{"compound": "RbZrFeAs2", "space_group": "I-4m2", "system": "spins ferromagnetic", "method": "DFT-r2SCAN", "magnetic moment [μB per atom]": 0.6}
{"compound": "rhombohedral NbMoAl10", "space_group": "R-3", "method": "PET-OMat-S (machine-learned potential)", "elastic constant C44 [GPa]": 98.42, "Poisson's ratio (Hill average)": 0.197, "longitudinal speed of sound in a polycrystal [km/s]": 7.307, "transverse speed of sound in a polycrystal [km/s]": 4.490, "elastic Debye temperature [K]": 587.4}
{"compound": "body-centered cubic magnesium metal", "method": "PBE+D3(BJ)", "density of states within about 0.2 eV of the Fermi level [states/eV per atom]": 0.372, "elastic constant C11 [GPa]": 29.05, "elastic constant C12 [GPa]": 39.85, "elastic constant C44 [GPa]": 29.84}
{"compound": "Mn6PbGe", "space_group": "P4/mmm", "method": "DFT-PBE", "remark": "not the ground state", "volume [Å³ per atom]": 14}
{"compound": "monoclinic ZrSi3O8", "space_group": "P2/m", "method": "DFT-PBEsol", "computed smallest direct gap [eV]": 1.262}
{"compound": "tetragonal HgFe5O8", "space_group": "I-4m2", "method": "PBE+U", "formation energy [eV per atom]": -1.5}
{"compound": "SnGeTe2", "space_group": "C2/m", "system": "C2/m order", "method": "PET-MAD-S 1.6 (machine-learned potential)", "formation energy [eV per atom]": -0.1}
{"compound": "monoclinic Pb3ZrTi2O9", "space_group": "Pm", "system": "-0.5% uniaxial strain along [010]", "method": "DFT-r2SCAN", "remark": "doubtful", "hole mass (harmonic mean over directions) [m_e]": 0.563}